{"compound": "Ca1 Sc1 Se2(100) surface", "space_group": "P4/nmm", "system": "7.9 Å film", "method": "HSE", "electronic DOS in a window of about ±0.2 eV centered on the Fermi energy [states/eV per atom]": 0.371}
{"compound": "In5 S7(110) surface", "space_group": "C2/m", "system": "10.8 Å film", "method": "MS-B86bl", "electronic DOS in a window of about ±0.2 eV centered on the Fermi energy [states/eV per atom]": 0.242}
{"compound": "Mo4 Nb1 W2(100) surface", "space_group": "I4mm", "system": "7.9 Å film", "method": "HISS", "electronic DOS in a window of about ±0.2 eV centered on the Fermi energy [states/eV per atom]": 0.811}
{"compound": "Ba1 Ga2 Mg1 Zn1(100) surface", "space_group": "I4̄m2", "system": "6.8 Å film", "method": "r²SCAN", "electronic DOS in a window of about ±0.2 eV centered on the Fermi energy [states/eV per atom]": 0.443}
{"compound": "Ge1 Pt2 Y1(112̄0) surface", "space_group": "P6₃/mmc", "system": "10.8 Å film", "method": "HSE", "electronic DOS in a window of about ±0.2 eV centered on the Fermi energy [states/eV per atom]": 0.367}
{"compound": "Fe1 Ti2 V1", "space_group": "P4/mmm", "method": "HSE", "electronic DOS in a window of about ±0.2 eV centered on the Fermi energy [states/eV per atom]": 0.799, "mean magnitude of the group velocity on the Fermi surface [10⁵ m/s]": 4.043}
{"compound": "Co2AlSi", "space_group": "P4/mmm", "system": "(110) surface, 7.6 Å film", "method": "r²SCAN", "electronic DOS in a window of about ±0.2 eV centered on the Fermi energy [states/eV per atom]": 0.815}
{"compound": "MoAs", "space_group": "P-6m2", "system": "(11-20) surface, 5.0 Å film", "method": "r²SCAN", "electronic DOS in a window of about ±0.2 eV centered on the Fermi energy [states/eV per atom]": 0.434}